DFT results

TaMnAl$_{10}$ in P312, #149 by DFT-PBEsol → density of states N(E) averaged over approximately E$_{F}$ ± 0.4 eV 0.284 states/eV per atom
Sc$_{2}$InAlGaN$_{5}$ in C2/m, #12 by SevenNet-l3i5 (machine-learned potential) → G$_{Hill}$ 85.14 GPa, Young's modulus (Voigt–Reuss–Hill average) 223.7 GPa, ω$_{max}$(Γ) of the simulation cell 682.3 cm⁻¹, enthalpy of mixing ΔH$_{mix}$ from the R-3m end members Sc$_{2}$InAl$_{2}$N$_{5}$ and Sc$_{2}$InGa$_{2}$N$_{5}$ 3.484 meV/atom, Hill-averaged Poisson ratio 0.314, longitudinal wave velocity of the polycrystalline aggregate 7.445 km/s